Simulation summary

At the B2GP-PLYP-D3(BJ)//ωB97X-D3(BJ) level, gaseous NiF(dmap) (name: (1-dimethylamino-2-propoxo)fluoronickel) (remark: not checked against measurements; spin-contaminated; an electronic state is unsure) shows an AEA of 0.28 eV and a vertical detachment energy (VDE) of the anion of 0.62 eV.
According to HSE06, interstitial Ru in monoclinic HfO2 (space group P21/c) (net spin 0 μB at charge 0 and 1 μB at charge -1, in a metastable form at charge 0) (remark: a lower electronic state was found; one charge is never the lowest (negative U); such energies were too low in their lab check) has a vertical optical ionization energy, electron to the conduction band, initial charge state -1 of 2.84 eV.
At the r²SCAN level, an O atom (bonded to 1 In, 1 Ga and 1 Zn; to 2 Ga and 1 Zn without the defect; 2.72 Å from the defect) at an O vacancy holding one H (charge +1; as H on metal; the missing O was bonded to 1 In, 1 Ga and 1 Zn; nearest metals In at 1.7 Å, Ga at 2.1 Å, Zn at 2.2 Å, Zn at 2.8 Å and Ga at 3.0 Å) in amorphous InGaZnO$_4$ generated with a cooling rate of 3 K/ps (remark: not checked against measurements; a learned potential made the glass; without the cell's charged background, about 0.2 eV higher per unit of positive charge; with the core hole its sign may differ) shows an initial-state O 1s core-level shift (CLS) from the mean O binding energy in the defect-free film of -0.06 eV and an initial-state O 1s core-level binding energy shift relative to the same atom in the defect-free structure of 0.34 eV.
According to r2SCAN with half a core hole, an O atom (neighbours Zn at 1.91 Å (which has 4 O), Zn at 1.96 Å (4 O), In at 2.21 Å (6 O), In at 2.37 Å (6 O)) in amorphous multicomponent oxide with In, Ga and Zn cations in a mole ratio of 3:1:2 (undefected host, quenched structure no. 2, broadening width 1 eV, energies corrected to reproduce the experimental peak in ZnO) (remark: such values missed their lab check; a learned potential made the glass) has an O K-edge absorption onset at a cross section of 0.25 Mb of 531.76 eV, a centroid energy of the O K-edge absorption spectrum between 528 and 548 eV of 538.46 eV, an O K-edge NEXAFS peak position (1st of 3) of 533.8 eV, an O K-edge photoabsorption peak location (no. 2 of 3) of 537.1 eV and an oxygen K-edge NEXAFS peak position (3rd peak out of 3) of 544.5 eV.